intermetallic Ca₂IrAu₃Ga₄ (P4̄m2, #115) / r2SCAN / DOS(E_F) (with SOC): 0.32 per eV per atom
thulium zinc germanide Tm₄Zn₅Ge₆ (Cmc2₁, #36) / r2SCAN / average volume of thulium atoms by Bader partitioning: 16.0 Å³ / average volume of zinc atoms by Bader partitioning: 15.5 Å³ / average volume of germanium atoms by Bader partitioning: 24.5 Å³
lanthanum iridium palladium phosphide La₂IrPdP₂ (P6̄m2, #187) / r2SCAN / unscreened free-electron (Drude) plasma energy: 3.46 eV / minimum principal-axis bare plasma energy ħω_p,min: 1.17 eV / energy of the lowest plasmon mode: 14.49 eV / fraction of incident sunlight absorbed by an opaque specimen: 51 % / T_lum (film thickness 10 nm): 47 % / hyperbolic bandwidth: 0.02 eV
Rb2Cr3MoF12 (C2/m) / HSE06 / calculated VBM–CBM gap: 0.0 eV